Calculated properties

Calculations on the substitution of HO₂⁻ for H₂O in aqueous [Mn(H₂O)₆]³⁺ to form [Mn(HO₂)(H₂O)₅]²⁺ (ligand, in any protonation state: peroxide) with ωB97M-V/SMD//B3LYP-D4 with 12 explicit outer waters (remark: this method missed its lab check; the method's mean absolute error on like measurements is 1.8 log units; spin-contaminated) yield a lg K for complex formation at 25 °C of 13.9 and a ΔG° of reaction at 25 °C of -79.3 kJ/mol.
Calculations on the elementary step CH₂C(C)O* + * → CH₂* + CCO* on Ru(0001) with harmonic transition-state theory on rev-vdW-DF2 (remark: this method missed its lab check on barriers) yield a lg(k_fwd/s⁻¹) at 200 °C of 8.8, a lg(k_fwd/s⁻¹) at 300 °C of 9.7, a lg(k_fwd/s⁻¹) at 400 °C of 10.3 and a 300 °C reverse rate constant per site at unit coverages, log10(k/s⁻¹) of 5.0.
With rev-vdW-DF2, we obtain for 2L SnSe₂ (parallel, AbC AbC) (stacking listed bottom to top, anions in uppercase) (remark: not checked against measurements; sensitive to the choice of valence shells) an interlayer distance between facing atomic planes of 2.887 Å.
Calculations on Pt_{Hf} in ordered Hf₀.₅Zr₀.₅O₂ in Pc (N↑ − N↓ equivalent to 0 μB at q = -2 and 1 μB at q = -3, higher-lying local minimum at q = -2) with r2SCAN (remark: it has rearranged away from the named sites; one charge is never the lowest (negative U); such energies were too low in their lab check) yield an optical ionization energy (vertical) for electron detrapping from charge -3 of 2.84 eV.
With PBEsol + dilute-defect thermodynamics, we obtain for Alᵢ in Al₃Y in P6₃/mmc (in an interstitial hole (non-split), lowest formation energy among the sites found) (remark: not checked against measurements) an E_f^eff (300 °C, stoichiometric) of 3.29 eV, an effective defect formation energy E_f,eff from the local Arrhenius slope of concentration at 300 °C, off-stoichiometric with 0.2 at.% excess Al of 2.89 eV and an effective defect formation energy E_f,eff from the local Arrhenius slope of concentration at 300 °C, off-stoichiometric with 0.2 at.% excess Y of 3.91 eV.
With HSE06, we obtain for Na_{Zr} in baddeleyite (ZrO₂) a highest stable charge state of 1 e and a lowest thermodynamically stable charge state of -3 e.
Calculations on the reaction MoOCl2* → MoOCl* + Cl* on Si-terminated Mo5Si3(110) with optB88-vdW//rev-vdW-DF2 (remark: this method puts whole depositions too far uphill) yield a reaction energy at infinite separation of the adsorbed species of -0.17 eV.
Calculations on LiTaO₃ in R3c (LiNbO₃ prototype, [10-11] tensile loading, all other stresses zero) with r2SCAN (remark: past the first instability in r2SCAN) yield a ρv² of the slowest elastic wave at 15% elongation of -11.7 GPa and a ρv² of the slowest elastic wave at 17.5% elongation of -22.3 GPa.
With r²SCAN+rVV10, we obtain for hydroxylated α-Al2O3(0001), with 15.3 bridging OH per nm², after adsorbing 2.9 HCl per nm² (1.37 nm² cell) (remark: from a provisional projection) a mean Cl-H ICOHP for added chlorine bonded to 1 H of -4.77 eV and an average covalent bond order ICOBI between Cl and H for newly added Cl bonded to 1 H of 0.52.
Calculations on CH₃CH₂OH* + N(CH₃)₂* → HN(CH₃)₂* + CH₃CH₂O* on W(110) with RPBE//rev-vdW-DF2 yield an activation barrier with respect to the separately adsorbed reactants of 0.41 eV.
With RPBE on rescaled PBEsol geometries, we obtain for the (6 5 -1) face of RuAl in Pm-3m (stepped surface with (110) terraces, unreconstructed) (remark: not checked against measurements) a surface energy γ of 2.20 J/m^2.
Calculations on the I2 stacking fault on (0001) in a random wurtzite Al0.833B0.167N alloy (no solute redistribution) with r2SCAN yield an excess volume of the fault per unit area of 0.063 Å.
With harmonic transition-state theory on optB88-vdW//rev-vdW-DF2, we obtain for the reaction BCl2* → BCl* + Cl* on Mo(111) (remark: the same calculation in rev-vdW-DF2 missed its lab check on barriers) a lg(k_fwd/s⁻¹) at 200 °C of 11.9, a lg(k_fwd/s⁻¹) at 300 °C of 12.0, a lg(k_fwd/s⁻¹) at 400 °C of 12.1 and a 300 °C reverse rate constant per site at unit coverages, log10(k/s⁻¹) of 0.3.
With harmonic transition-state theory on rev-vdW-DF2, we obtain for the reaction SiH2N(C(CH3)(NCH(CH3)2))(CH(CH3)2)* → iPr-amd* + SiH2* on Si-terminated NiSi2(111) (iPr-amd: N,N'-diisopropylacetamidinate) (remark: this method missed its lab check on barriers) a lg(k_fwd/s⁻¹) at 200 °C of 6.3, a lg(k_fwd/s⁻¹) at 300 °C of 7.6, a lg(k_fwd/s⁻¹) at 400 °C of 8.5 and a 300 °C reverse rate constant per site at unit coverages, log10(k/s⁻¹) of 7.2.
Calculations on the reaction MoO2Cl2 → MoO2Cl2* (between the inhibitors) at a full inhibitor layer of pyridine (bound by pyridine → C5H4N* + H*; 3.8 per nm²) on bare TiSi₂ (C54) (001) (supercell area of 1.57 nm²) with rev-vdW-DF2//r²SCAN+rVV10 (remark: not checked against measurements; a lower path may exist; the adsorbed precursor is ionized, so this holds only at about one per cell; the slab has a lower form; the top may be a constrained point on the way into the layer) yield a barrier height measured from the adsorbed state of 0.23 eV.
With r2SCAN, we obtain for Brᵢ in NiAl in Pm-3m (lowest-energy site, Br coordinated by 4 Ni and 4 Al, Br from HBr with H₂ as by-product) (remark: not checked against measurements; the small cell strains the interstitial, raising its energy) a solution energy without ZPE correction of 8.37 eV and a solution energy E_sol including zero-point energy of 8.38 eV.
Calculations on an O atom (bonded to 2 In and 2 Zn; 2.54 Å from the defect) at an O vacancy (charge +2; the missing O was bonded to 1 In, 1 Ga and 1 Zn; nearest metals In at 2.2 Å, Zn at 2.7 Å, Ga at 2.8 Å, Zn at 3.0 Å and Zn at 3.2 Å) in amorphous InGaZnO4 of low density (5.24 g/cm³) with HSE06 on r²SCAN geometries (remark: such values missed their lab check; a learned potential made the glass) yield a nuclear quadrupole coupling constant C_Q of ¹⁷O of -3.01 MHz.
With rev-vdW-DF2, we obtain for alpha-WCl₆ (remark: has imaginary modes; on a k-mesh that can miss the band edges) a computed electronic band gap of 1.60 eV.
With r²SCAN-D4/SMD//B3LYP-D4, we obtain for the aqueous cleavage of the Si-O bond of Si(OH)-O at a corner of the prism Si6O9, on the edge between its two triangles, whose other corners bear H (a cluster model of SiO2) by H3PO4 (microsolvated by 3 extra waters, 1 mol/L etchant, associative route) (remark: this method missed its lab check) a Gibbs free energy of association of the separated reactants into the reactant complex at 25 °C of 10.3 kJ/mol, a ΔG‡(TS1) vs. separated reactants (Si–O formation, 25 °C) of 50.1 kJ/mol, a G_rel of the intermediate (adduct, 25 °C, separated reactants as reference) of 37.4 kJ/mol, a ΔG(separated reactants → TS2) for Si–O bond cleavage with 2 transfers of H at 25 °C of 78.0 kJ/mol and a Gibbs free energy change from the separated reactants to the product complex at 25 °C of 14.5 kJ/mol.
Calculations on gaseous BO⁺ (singlet, cation of: boron monoxide) with r²SCAN-D4//ωB97X-D3(BJ) yield a S–T gap E_triplet − E_singlet (without ZPVE) of 0.14 eV.
Calculations on the gas-phase reaction RuCp2 + H2 → RuCpH + CpH with ωB97M(2)//PBE0-D3(BJ) (remark: not checked against measurements; the saddle lies below the separated products; oxidative addition wasn't searched) yield a single-step enthalpy of the transition state relative to separated reactants at 298 K of 211.2 kJ/mol.
With r²SCAN+rVV10, we obtain for a t-HfO₂ (112) slab in vacuum (P42/nmc, 8 cation layers) (indexed with a = 3.6 Å, b = 3.6 Å, c = 5.2 Å, 1 × (O → 2 Cl) per 36 Å² surface cell on each side) (remark: not checked against measurements; it may have no barrier to the lower form; only metastable; the k-mesh can miss a band edge) an energy from the valence band maximum to the vacuum level (average of both surfaces) of 8.43 eV, a mean electron affinity of the two faces of 4.33 eV and a computed electronic band gap (counting any surface states) of 4.10 eV.
With HSE06 on r²SCAN geometries, we obtain for a Zn atom (bonded to 4 O; 3.81 Å from the defect) at interstitial H (charge -1; as a hydroxyl; nearest metals Zn at 2.4 Å, Zn at 2.4 Å, Zn at 2.6 Å, Zn at 2.6 Å and Zn at 2.7 Å) in Ga-Zn-O in the amorphous phase (Ga:Zn at. ratio 1:5) (remark: such values missed their lab check; a learned potential made the glass; metals trap two of the electrons, and in HSE06 such forms are almost never as stable as charge +1; includes a lasting rearrangement of the glass) a ⁶⁷Zn C_Q of 39.0 MHz.
With r2SCAN, we obtain for an isolated surface vacancy on fcc-Al(331) (unreconstructed) (remark: not checked against measurements) a Vineyard pre-exponential factor of the jump rate across [-110] of 53 THz and an imaginary frequency at the top of the migration barrier across [-110], given as a positive number of 2.0 THz.
Calculations on Na_{Mo} in 3R-MoS₂ in R3m with r²SCAN+rVV10 with HSE06 band edges (remark: a charge may not be stable; an unsure finite-size correction) yield a trap level E_t − E_v (2-/3-) of 1.36 eV and a trap depth E_c − E_t (2-/3-) of 0.07 eV.
With HSE06 on r²SCAN geometries, we obtain for bulk GaN (P63mc) in which magnesium occupies 2.78% of the gallium positions (impurity density 1.2×10²¹ cm⁻³) (neutral dopants on a regular lattice, r2SCAN cell of the dopant-free crystal, SOC off) (remark: not checked against measurements) a Fermi level position below the VBM in a rigid-band model of the undoped host with the same number of holes of 0.166 eV and a D(E_F) for rigid bands of the pure host at matched hole density of 1.1e+22 per eV per cm³.
With LAK on r²SCAN geometries, we obtain for a Ga atom (bonded to 4 O; 2.60 Å from the defect) at interstitial H (charge -1; as a hydroxyl; nearest metals Zn at 2.6 Å, Zn at 2.6 Å, Ga at 2.6 Å, Ga at 2.6 Å and In at 2.9 Å) in a-In–Ga–Zn–O with cation ratio In:Ga:Zn = 1:1:2 (remark: such values missed their lab check; a learned potential made the glass; metals trap two of the electrons, and in HSE06 such forms are almost never as stable as charge +1; includes a lasting rearrangement of the glass) a ⁷¹Ga C_Q of 19.6 MHz.
With ωB97M-V/SMD//B3LYP-D4 with no outer waters, we obtain for aqueous-phase [WO₂(C₄H₄O₆)(OH)]− (distorted octahedral, singlet, ligand bound by 1 alcohol O and 2 carboxyl O, protonated at alcohol O and carboxyl O; ligand, in any protonation state: L-tartrate) an intrinsic atomic orbital (IAO) charge of the W atom of 2.04 e, an intrinsic atomic orbital charge on the L-tartrate ligand of -1.12 e, a q_IAO(OH ligand) of -0.42 e, an IAO charge q(O_oxo), mean per ligand of -0.75 e and a net atomic charge of the most positive H from IAO population analysis of 0.436 e.
Calculations on the gas-phase dissociative electron attachment e⁻ + (SiMe2OMe)2O → (CH3)2SiOSi(CH3)2OCH3⁻ + OCH3 (parent molecule: 1,3-dimethoxytetramethyldisiloxane) with ωB97M-V//ωB97X-D3(BJ) (remark: not checked against measurements) yield a thermodynamic threshold energy at 0 K of 4.05 eV.
Calculations on an As dangling bond (backed by one As, one Ga and one In) near the interface of Al2O3 on As-terminated In0.5Ga0.5As(001) (1.4 Å into the In0.5Ga0.5As from interface 2, the lower As-terminated (001) face of In0.5Ga0.5As against Al2O3, total charge +1, reaction: As-H + H in a bond of the channel → bare As + H2) with HSE06 (remark: one path at one site in one model; the bonds that change differ from those named; an end point may not be fully relaxed; the reactants have a lower arrangement; not checked against measurements) yield a ΔE of the initial state vs. lone neutral DB, free H₂ and one hole at E_VBM(In₀.₅Ga₀.₅As) of -0.49 eV.
Calculations on the gas-phase reaction IrCl3 + NH3 → IrCl2(NH2) + HCl with transition-state theory on ωB97M-V//PBE0-D3(BJ) (remark: not checked against measurements; the products need a change of spin; the barrier from the reactants' complex may be much higher) yield a log10 of the pseudo-first-order rate constant in s⁻¹ at 100 Pa of co-reactant and 200 °C of 2.2, a log10 of the pseudo-first-order rate constant in s⁻¹ at 100 Pa of co-reactant and 300 °C of 2.4 and a log10 of the pseudo-first-order rate constant in s⁻¹ at 100 Pa of co-reactant and 400 °C of 2.5.
Calculations on the aqueous equilibrium [SnCl3]⁻ + Cl⁻ ⇌ [SnCl4]²⁻ with ωB97M-V/SMD//B3LYP-D4 with 12 explicit outer waters plus a DLPNO-CCSD(T) correction found without them (remark: the same calculation in ωB97M-V/SMD missed its lab check; the method's mean absolute error on like measurements is 2.3 log units; a species may have a lower form) yield a lg K for complex formation at 25 °C of -2.5.